First-principles data

compound; space group; case; expt.; method; remark; result
Ag2 La4 O1; I4/mmm, tetragonal; -; -; DFT-PBEsol; without LO-TO splitting; top zone-centre optical mode 344 cm^-1
LaAgIn5; P4/mmm; -; -; DFT-PBEsol; -; "near-Fermi-level density of states (DOS, window half-width ≈ 0.2 eV) 0.459 states/eV per atom; arithmetic mean of the Voigt and Reuss shear moduli 23.52 GPa; isotropic Young's modulus in the Voigt–Reuss–Hill (VRH) scheme 62.40 GPa; C11 97.34 GPa; C12 28.42 GPa; C13 50.00 GPa"
O6 Os2 Sr1; P-31m, trigonal; biaxially strained by +1.5% in the (0001) plane; -; DFT-r2SCAN; without LO-TO splitting; top zone-centre optical mode 677 cm^-1
C3 Ti2 V1; P-3m1, trigonal; -; -; DFT-PBEsol; -; ΔHf -0.8 eV/atom
NaZr2SbTe2; R-3m; -; -; DFT-PBEsol; -; ΔHf -0.9 eV/atom
Co3 In3 Pd2; P-62m, hexagonal; -; -; DFT-PBEsol; -; wavenumber of the lowest-lying optical phonon at the Brillouin zone centre (negative if imaginary) -28.74 cm^-1
LiIrAs2O6; R3; -; -; MACE-MPA-0 (machine-learned potential); doubtful: it relaxed to a cell whose proportions differ from the given one's by over 8%; bulk modulus B0 28 GPa
Al1 B1 N2; Pmn2_1, orthorhombic; biaxially strained by +2% in the (100) plane; -; DD-RSH-CAM; -; theoretical energy gap 6.1 eV
Pb5 S5 Se1 Sn1; P3m1, trigonal; biaxially strained by +2.4% in the (0001) plane; -; DFT-HSE06; -; theoretical energy gap 0.5 eV
Li2GeSe2Te; Imm2; -; -; optB88-vdW; -; average electron effective mass 0.31 m0
Al2 Ca1 Se4; I422, tetragonal; -; -; DFT (LDA); -; ΔHf -1.2 eV/atom
AtBr3; Cmc21; -; -; rev-vdW-DF2; -; wavenumber of the lowest-lying optical phonon at the Brillouin zone centre (negative if imaginary) 29.41 cm^-1
Be1 Cd1 P4 Sn2; I-4, tetragonal; -; -; r2SCAN+D3(BJ); doubtful; εs 13
ordered Zn0.8Cd0.2S; I-4m2, tetragonal; -; -; DFT-HSE06; doubtful: it includes the strain energy of another functional's geometry; ΔHf -0.9 eV/atom
Ag1 Ir1 S2; R-3m, rhombohedral; -; -; PET-OMat-S (machine-learned potential); -; "arithmetic mean of the Voigt and Reuss shear moduli 22.73 GPa; isotropic Young's modulus in the Voigt–Reuss–Hill (VRH) scheme 63.23 GPa; C11 142.7 GPa; C12 56.59 GPa; C13 67.09 GPa; C33 222.1 GPa"
Ga2 Mn1; P4/mmm, tetragonal; -; -; DFT (LDA); -; theoretical energy gap 0.0 eV
ordered In0.5Ga0.5As0.75Sb0.25; P3m1, trigonal; uniaxial strain ε = +1.6% along [1-100]; -; DFT-r2SCAN; -; "unit-cell parameter a 4.273 Å; lattice parameter c 14.02 Å; theoretical density 5.419 g/cc; average nearest-neighbor distance 2.556 Å; minimum first-shell coordination distance d_min of Sb 2.738 Å; d_max from Sb to its first coordination shell 2.822 Å"
Ag1 La2 Mg1; Amm2, orthorhombic; -; -; DFT-PBEsol; -; "avg. Fermi velocity vF 3.336 10⁵ m/s; arithmetic mean of the Voigt and Reuss shear moduli 15.53 GPa; isotropic Young's modulus in the Voigt–Reuss–Hill (VRH) scheme 40.81 GPa; ν_VRH 0.314; longitudinal sound speed in the polycrystalline material 3.036 km s⁻¹; transverse elastic wave velocity in the polycrystal 1.581 km s⁻¹"
As1 Na1 Se2; R-3m, rhombohedral; -; -; PET-OMat-S (machine-learned potential); -; "arithmetic mean of the Voigt and Reuss shear moduli 23.54 GPa; isotropic Young's modulus in the Voigt–Reuss–Hill (VRH) scheme 58.94 GPa; C11 83.41 GPa; C12 23.30 GPa; C13 22.77 GPa; C33 57.20 GPa"
CoFePt2; I-4m2; -; -; TM; not the ground state; net spin moment 0.3 μ_B/atom
BaPt2Cu4; I4/mmm; -; -; vdW-DF-cx; -; near-Fermi-level density of states (DOS, window half-width ≈ 0.2 eV) 0.391 states/eV per atom
β-LiAl; Fd-3m; +2.25% biaxial strain in the (110) plane, other dimensions held; unstrained LiAl (NaTl type, Fd-3m): band gap = 0 eV (metallic, no gap); r2SCAN+D3(BJ)-ATM; -; theoretical energy gap 0.0 eV
Ga2 In1 N6 Y3; C2/m, monoclinic; -; -; DFT-PBEsol; -; wavenumber of the lowest-lying optical phonon at the Brillouin zone centre (negative if imaginary) -302.9 cm^-1
ordered TiIn0.5Ga0.5; P4/mmm, tetragonal; -; -; DFT-r2SCAN; -; "theoretical density 6.766 g/cc; average nearest-neighbor distance 2.795 Å; unit-cell parameter a 2.897 Å; lattice parameter c 8.194 Å; average Ga-site bond length (12 nearest neighbors) 2.806 Å"